DFT results

## cubic titanium dihydride, V_{H}⁰ center, periodic cell with 48 atoms
DFT (PBEsol) results
density of states within about 0.4 eV of the Fermi level: 0.467 states/eV per atom

## AuInGe2N4 (space group I-4), Zn substituting for In, 1 in 4
DFT (PBEsol) results
remark: doubtful
density of states within about 0.4 eV of the Fermi level: 0.149 states/eV per atom

## monoclinic Ba2SrCdFe2O6 (space group C2/m)
vdW-DF-cx results
density of states within about 0.4 eV of the Fermi level: 0.346 states/eV per atom
spin polarisation near the Fermi level: -51.42 %
largest spin moment on one atom: 2.889 μB
energy of mixing from Sr3CdFe2O6 and Ba3CdFe2O6 in the C2/m structure: 7.166 meV/atom

## Sn2Si2S2TeSe5, sheet
DFT (PBE) results
density of states within about 0.4 eV of the Fermi level: 0.180 states/eV per atom

## orthorhombic Pb4HfNbTi2O12 (space group Amm2)
DFT (PBEsol) results
remark: doubtful
density of states within about 0.4 eV of the Fermi level: 0.197 states/eV per atom

## hexagonal CaNi2Si (space group P6_3/mmc), Zn_{Ni} center, sublattice concentration 1/16
DFT (PBEsol) results
density of states within about 0.4 eV of the Fermi level: 0.532 states/eV per atom

## MoSiC2 (space group P-4m2)
DFT (PBE) results
density of states within about 0.4 eV of the Fermi level: 0.644 states/eV per atom

## tetragonal Mo2CuAl5 (space group P4/mmm), vanadium-on-molybdenum substitution (next to 8 Al and 4 Cu), doped with 25% vanadium
LDA (VWN) results
remark: doubtful
density of states within about 0.4 eV of the Fermi level: 0.326 states/eV per atom

## cubic AgCuNiSn (space group F-43m), Al_{Sn} center, sublattice concentration 1/8
DFT (PBEsol) results
density of states within about 0.4 eV of the Fermi level: 0.398 states/eV per atom

## hexagonal TaMoN2 (space group P-6), W_{Mo} center (site 2 of 3), sublattice concentration 1/9
DFT-LDA results
density of states within about 0.4 eV of the Fermi level: 0.489 states/eV per atom

## trigonal SnSi7 (space group P3m1)
WC results
density of states within about 0.4 eV of the Fermi level: 0.095 states/eV per atom

## rhombohedral Y3Pd4 (space group R-3), N_{i}⁰ center, periodic cell with 28 atoms
DFT (r2SCAN) results
density of states within about 0.4 eV of the Fermi level: 0.444 states/eV per atom

## ScRu2 (space group P63/mmc)
vdW-DF-cx results
density of states within about 0.4 eV of the Fermi level: 1.056 states/eV per atom

## monoclinic WGeSi (space group Pm)
DFT (PBE) results
density of states within about 0.4 eV of the Fermi level: 0.213 states/eV per atom

## orthorhombic ZrTi2V2N5 (space group Immm)
SCAN results
density of states within about 0.4 eV of the Fermi level: 0.594 states/eV per atom

## Ti3Rh5 (space group Pbam), Hf substituting for Ti (12-fold site), 8.33% Hf
DFT (PBE) results
density of states within about 0.4 eV of the Fermi level: 0.534 states/eV per atom

## orthorhombic Ge3Si2C (space group Imm2), Bi_{Ge} center (next to 2 C), doped with 16.7% bismuth
DFT (r2SCAN) results
density of states within about 0.4 eV of the Fermi level: 0.152 states/eV per atom

## monoclinic Sn3Ge (space group Cc)
rSCAN results
density of states within about 0.4 eV of the Fermi level: 0.225 states/eV per atom

## Ru2Al3 (space group I4/mmm), Ga substituting for Al (next to 6 Al and 8 Ru), 1 in 15
DFT (PBE) results
density of states within about 0.4 eV of the Fermi level: 0.319 states/eV per atom

## monoclinic Hf6C5 (space group C2/m), V_{Hf}⁰ center (site 2 of 2), periodic cell with 33 atoms
DFT (PBEsol) results
density of states within about 0.4 eV of the Fermi level: 0.293 states/eV per atom

## trigonal TiV3Al2C2 (space group P3m1), Al_{V}⁰ center (site 1 of 3), periodic cell with 32 atoms
r²SCAN+rVV10 results
density of states within about 0.4 eV of the Fermi level: 0.465 states/eV per atom

## TiMoS4 (space group P-6m2), Sc substituting for Ti, 1 in 4
revTPSS results
density of states within about 0.4 eV of the Fermi level: 0.168 states/eV per atom

## Pt2Ge (space group P31m), Ga substituting for Ge (site 2 of 2), 1 in 9
WC results
density of states within about 0.4 eV of the Fermi level: 0.280 states/eV per atom

## Bi8TeSe3 (space group P3m1), In substituting for Bi (site 6 of 8), 1 in 32
r²SCAN+D3(BJ)-ATM results
density of states within about 0.4 eV of the Fermi level: 0.409 states/eV per atom